Calculated properties

1. Al2AsSb in P3m1, neutral As vacancy (site 3 of 3), 48-atom cell, from the pure elements: DFT-LDA (remark: doubtful: it includes the strain energy of another functional's geometry) defect formation energy 3.8 eV